With PET-MAD-S 1.6 (machine-learned potential), we obtain for K2PdBrCl3 [Amm2] an energy of mixing from K2PdBr4 and K2PdCl4 in the P4/mmm structure of -0.165 meV/atom.